Computed values

L12 ZrAl3 by vdW-DF-cx -> density of states within about 0.2 eV of the Fermi level 0.451 states/eV per atom
LuNbSe6, 2D form by LDA -> density of states within about 0.2 eV of the Fermi level 0.248 states/eV per atom
La2CdSi (space group Amm2) by RPBE (remark: doubtful: the average over energy may be far from the value at the Fermi level itself, and can even change the other way) -> density of states within about 0.2 eV of the Fermi level 1.113 states/eV per atom
cubic Ru3Ge (space group Pm-3m, cubic) by GGA-PBEsol -> density of states within about 0.2 eV of the Fermi level 1.736 states/eV per atom, mean Fermi velocity 2.495 10⁵ m/s, spin polarisation near the Fermi level -5.04 %
rhombohedral ordered In0.5Al0.5P0.25Sb0.75 (space group R3m, rhombohedral), in the In2Al2AsSb3 lattice by LDA -> density of states within about 0.2 eV of the Fermi level 0.051 states/eV per atom
L12 Ni3Fe by GGA-PBEsol -> density of states within about 0.2 eV of the Fermi level 0.757 states/eV per atom, mean Fermi velocity 2.875 10⁵ m/s, spin polarisation near the Fermi level -58.88 %, largest spin moment on one atom 2.828 μB, Drude plasma energy (mean over directions) 5.910 eV, resistivity times mean free path, ρλ (mean over directions) 8.371 10⁻¹⁶ Ω m² [expt.: ordered moment 2.97 μB (Cu3Au type, for Fe, ordered, neutron diffraction)]
tetragonal LiCaMg2 (space group P4/mmm, tetragonal) by PBE+D3(BJ) (remark: doubtful) -> density of states within about 0.2 eV of the Fermi level 0.551 states/eV per atom
trigonal ordered AgGaS0.5Se1.5 (space group P3m1, trigonal) by PBE+D3(BJ) -> density of states within about 0.2 eV of the Fermi level 0.520 states/eV per atom